Simulation summary

[DFT-PBEsol] M'-yttrium orthotantalate (P2/c, monoclinic): shortest distance from Ta to another atom = 1.875 Å